DFT results

Within r2SCAN+rVV10, IrLa₂Cl (R-3m, No. 166) is found to have an imaginary part of the interband dielectric function at 3 eV of 9.4 and an imaginary part of the interband dielectric function at 5 eV of 8.3.
Within DFT-r2SCAN, Hf₆P₂S (C2/m, No. 12) is found to have an imaginary part of the interband dielectric function at 3 eV of 14 and an imaginary part of the interband dielectric function at 5 eV of 8.8.